Simulation summary

[DFT (LDA)] hexagonal TaMoCN (11-20) surface [P-6m2], 10.8 Å film: DOS near E_F (about ±0.2 eV) = 0.463 states/eV per atom
[r2SCAN+SOC] orthorhombic hafnium tantalum niobium carbide (HfTaNbC3) [Imm2], (100) surface, 9.5 Å film: DOS near E_F (about ±0.2 eV) = 0.304 states/eV per atom
[DFT (PBEsol)] orthorhombic Ru-Co-Al compound RuCoAl [Cmcm]: DOS near E_F (about ±0.2 eV) = 0.932 states/eV per atom, spin polarization near the Fermi level = -16.13 %, maximum atom-resolved spin moment = 1.529 μB
[DFT (r2SCAN)] rhombohedral tantalum niobium carbide (TaNb3C4) [R-3m], (11-20) surface, 4.7 Å film: DOS near E_F (about ±0.2 eV) = 0.527 states/eV per atom
[DFT (PBEsol)] HfZrCN [R3m], (11-20) surface, 8.1 Å film: DOS near E_F (about ±0.2 eV) = 0.260 states/eV per atom
[PW91] tetragonal indium lithium oxide (InLiO) [P4/mmm]: DOS near E_F (about ±0.2 eV) = 0.160 states/eV per atom
[PBE+D3(BJ)] fluorite-type AuIn2 (111) surface, 3.8 Å film (remark: doubtful): DOS near E_F (about ±0.2 eV) = 0.421 states/eV per atom
[DFT (PBEsol)] rhombohedral Hg2AsI [R3m]: DOS near E_F (about ±0.2 eV) = 0.095 states/eV per atom
[DFT (r2SCAN)] orthorhombic zirconium molybdenum nitride (ZrMo2N3) [Cmc21], (010) surface, 15.0 Å film: DOS near E_F (about ±0.2 eV) = 0.429 states/eV per atom
[rev-vdW-DF2] monoclinic Mo3ReS5Te3 [Cm], two-dimensional structure, 2 layers: DOS near E_F (about ±0.2 eV) = 0.364 states/eV per atom
[DFT (LDA)] bcc Ta (110) surface, 11.6 Å film: DOS near E_F (about ±0.2 eV) = 1.348 states/eV per atom
[DFT (r2SCAN)] fcc Mg (311) surface, 8.1 Å film: DOS near E_F (about ±0.2 eV) = 0.461 states/eV per atom
[DFT (PBE)] In2PSb, (11-20)-oriented film, about 8 Å thick (on the ordered crystal's own axes), with As for the outermost P (remark: doubtful): DOS near E_F (about ±0.2 eV) = 0.522 states/eV per atom
[DFT (LDA)] 1T-FeI2, two-dimensional structure, 1 layer: DOS near E_F (about ±0.2 eV) = 1.407 states/eV per atom, spin polarization near the Fermi level = -99.78 %, maximum atom-resolved spin moment = 3.416 μB
[PBE+D3(BJ)] 1T-VTe2, two-dimensional structure, 3 layers: DOS near E_F (about ±0.2 eV) = 0.658 states/eV per atom, spin polarization near the Fermi level = -5.14 %, maximum atom-resolved spin moment = 0.681 μB
[DFT (PBE)] trigonal niobium carbide (Nb2C) [P-3m1], (11-20) surface, 12.5 Å film: DOS near E_F (about ±0.2 eV) = 0.568 states/eV per atom
[DFT (PBE)] CoPd [C2/m], (100) surface, 8.7 Å film: DOS near E_F (about ±0.2 eV) = 1.280 states/eV per atom, spin polarization near the Fermi level = -77.36 %, maximum atom-resolved spin moment = 2.025 μB
[DFT (r2SCAN)] ZrGa2-type TiAl2 (010) surface, 6.0 Å film: DOS near E_F (about ±0.2 eV) = 0.370 states/eV per atom
[DFT (PBE)] Fe2CoNi [P4/mmm]: DOS near E_F (about ±0.2 eV) = 1.228 states/eV per atom, spin polarization near the Fermi level = -74.97 %, maximum atom-resolved spin moment = 2.761 μB
[DFT (PBEsol)] hcp Ag (0001) surface [P63/mmc], 19.1 Å film: DOS near E_F (about ±0.2 eV) = 0.300 states/eV per atom
[rVV10] TaWSe4 [C2/m], sheet, 2 layers: DOS near E_F (about ±0.2 eV) = 0.560 states/eV per atom
[DFT (PBE)] hexagonal In-Bi compound In2Bi (11-20) surface [P63/mmc], 5.5 Å film (remark: doubtful): DOS near E_F (about ±0.2 eV) = 0.391 states/eV per atom
[vdW-DF-cx] Cr2Tl [I4/mmm], (100) surface, 7.6 Å film (remark: doubtful): DOS near E_F (about ±0.2 eV) = 0.847 states/eV per atom
[DFT (PBEsol)] orthorhombic manganese tungsten silicide (MnWSi2) [Amm2], (010) surface, 6.0 Å film (remark: doubtful): DOS near E_F (about ±0.2 eV) = 1.323 states/eV per atom